Q: What does SOGGA11 give for InGaZnO₄ (R3m, rhombohedral) ((101̄0) plane strained biaxially by +1%)?
A: The volume per atom is 12.2 Å3/atom.

Task: estimate the optB88-vdW result for Ba₂Al₇Ge (P4̄m2, tetragonal).
Answer: volume per atom 23.7 Å3/atom

Task: estimate the PET-OMat-S (machine-learned potential) result for SrCa₂SiCl₂ (Immm, orthorhombic).
Answer: volume per atom 28.6 Å3/atom

Task: estimate the PET-OMat-S (machine-learned potential) result for TaWPt₆ (P6̄m2, hexagonal).
Answer: volume per atom 15.7 Å3/atom

Q: What does r²SCAN-L give for SnHfO3 (R3m)?
A: The volume per atom is 14.3 Å3/atom.

Q: What does PBEsol give for L12 CrPd₃ (-1% uniaxial strain parallel to [001])?
A: The volume per atom is 14.2 Å3/atom.

Task: estimate the MACE-MPA-0 (machine-learned potential) result for Lu4CNO2 (I4/mmm).
Answer: volume per atom 13.6 Å3/atom

Q: What does rev-vdW-DF2 give for ε-InSe (P6̄m2, hexagonal) ((0001) plane strained biaxially by -1.2%)?
A: The volume per atom is 29.4 Å3/atom.